{"compound": "Mg3HfSe2Br6", "space_group": "P21/c, No. 14", "method": "hybrid DFT (HSE06)", "calculated minimum direct band gap [eV]": 2.846}
{"compound": "CaWO3", "space_group": "P21/c, No. 14", "method": "SCAN+rVV10", "remark": "doubtful: it includes the strain energy of another functional's geometry", "ΔHf [eV/atom]": -2.38}